Computed values

Compound & Space group & System & Method & Remark & Substitutional energy [eV] \\
\hline
trigonal Ga$_5$Al$_3$N$_6$As$_2$ & P3m1, #156 & Ge incorporated on the As sublattice (Ge$_{\mathrm{As}}$) (next to 4 Ga), substituted fraction x = 1/6 & MS1 & doubtful: it includes the strain energy of another functional's geometry & 0.13 \\
L10 CoPt & - & Sc incorporated on the Pt sublattice (Sc$_{\mathrm{Pt}}$), substituted fraction x = 1/16 & HSE06 & doubtful: the cell isn't fully relaxed & -0.66 \\
sudovikovite (PtSe$_2$) & - & Be incorporated on the Pt sublattice (Be$_{\mathrm{Pt}}$), substituted fraction x = 1/9 & LDA & doubtful: it includes the strain energy of another functional's geometry & 0.29 \\
hexagonal Cu$_3$P & P6$_3$cm, #185 & Sn incorporated on the P sublattice (Sn$_{\mathrm{P}}$), substituted fraction x = 1/6 & SG4 & doubtful: it includes the strain energy of another functional's geometry & 1.13 \\